Simulation summary

In₄Se₃S in R3m (pressure: 0.5 GPa) was studied in HSE06+D3(BJ) (remark: without LO-TO splitting), where its ω_max(Γ) equals 280 cm^-1. CuAu-ordered GaAlAs2 in P-4m2 (-0.75% biaxial strain in the (100) plane) was studied in GGA-PBEsol (remark: without LO-TO splitting), where its ω_max(Γ) equals 371 cm^-1. Within HISS, ZrTaRu2 in Fm-3m (remark: without LO-TO splitting) is found to have an ω_max(Γ) of 232 cm^-1. Within GGA-PBEsol, Li2GeSe2Te in Imm2 (-1.5% biaxial strain in the (001) plane) (remark: without LO-TO splitting) is found to have an ω_max(Γ) of 375 cm^-1.